{"compound": "SiF3I adsorbed on C49 TiSi2(021) with Si termination (a < c < b setting)", "method": "r2SCAN+rVV10//rev-vdW-DF2", "remark": "the same calculation in rev-vdW-DF2 missed its lab check on binding energies", "harmonic ΔG_ads at 200 °C, 10 Pa [eV]": 0.89, "harmonic ΔG_ads at 300 °C, 10 Pa [eV]": 1.13, "harmonic ΔG_ads at 400 °C, 10 Pa [eV]": 1.37}
{"compound": "CF3C(O)CCOH adsorbate on Ir(211)", "method": "r2SCAN+rVV10//rev-vdW-DF2", "remark": "the same calculation in rev-vdW-DF2 missed its lab check on binding energies", "harmonic ΔG_ads at 200 °C, 10 Pa [eV]": -3.39, "harmonic ΔG_ads at 300 °C, 10 Pa [eV]": -3.06, "harmonic ΔG_ads at 400 °C, 10 Pa [eV]": -2.74}
{"compound": "AlH(CH3)2/γ-TiAl(110) (Al-terminated)", "method": "RPBE//rev-vdW-DF2", "remark": "the same calculation in rev-vdW-DF2 missed its lab check on binding energies", "harmonic ΔG_ads at 200 °C, 10 Pa [eV]": 0.51, "harmonic ΔG_ads at 300 °C, 10 Pa [eV]": 0.78, "harmonic ΔG_ads at 400 °C, 10 Pa [eV]": 1.06}
{"compound": "CH2CCH2 adsorbate on Mo(111)", "method": "r2SCAN+rVV10//rev-vdW-DF2", "remark": "the same calculation in rev-vdW-DF2 missed its lab check on binding energies", "harmonic ΔG_ads at 200 °C, 10 Pa [eV]": -1.64, "harmonic ΔG_ads at 300 °C, 10 Pa [eV]": -1.38, "harmonic ΔG_ads at 400 °C, 10 Pa [eV]": -1.11}